TaNbN2 (space group Pmm2, orthorhombic), +1% biaxial strain parallel to (010) by PET-OMat-S (machine-learned potential) → energy relative to the unstrained cell 5.205 meV/atom, mean in-plane stress, positive in tension 7.294 GPa
Sn2S3Se (space group P3m1, trigonal), -3.6% biaxial strain parallel to (0001) by PBE+D3(BJ) → energy relative to the unstrained cell 29.67 meV/atom, mean in-plane stress, positive in tension -5.947 GPa
MoSeTe (space group R3m), +6.75% shear strain between [1-100] and [11-20] by PBE+D3(BJ) → energy relative to the unstrained cell 18.84 meV/atom, shear stress 4.052 GPa
diantimony tritelluride, freestanding sheet, isotropic in-plane strain of +0.5% by PET-OMAD-S+D3(BJ) (machine-learned potential) → energy relative to the unstrained cell 0.242 meV/atom, mean in-plane stress, positive in tension 0.254 N/m